DFT results

Ba4AsSe2I (space group #10) / PET-OMat-S+D3(BJ) (machine-learned potential) / cell volume per atom 38.1 Å³/atom
B6SbP5 (space group #157) / PET-OMat-S+D3(BJ) (machine-learned potential) / G_Hill 141.9 GPa / VRH Young's modulus 325.0 GPa / maximum zone-centre vibrational frequency of the computational cell 845.9 cm^-1 / enthalpy of mixing ΔH_mix from the P63mc end members BP and BSb 45.28 meV/atom / Poisson's ratio (Voigt–Reuss–Hill average) 0.145 / estimated Vickers hardness (empirical correlation) 21.43 GPa
KAgF2 (space group #194), +3% biaxial strain in the (11-20) plane, other dimensions held / PBEsol / strain energy Es 9.575 meV/atom / avg. in-plane stress (+ = tension) 2.948 GPa
Zn5Si (space group #189), on the lattice of Cu5Si / PBEsol / direction-averaged Drude plasma frequency 9.767 eV / in-plane Drude plasma frequency 9.464 eV / bare c-axis plasma frequency ωp,c 10.35 eV / ρ0λ averaged over transport directions 6.374 10⁻¹⁶ Ω m² / bulk resistivity × MFP, basal plane 6.676 10⁻¹⁶ Ω m² / ρλ figure of merit for c-axis transport 5.846 10⁻¹⁶ Ω m²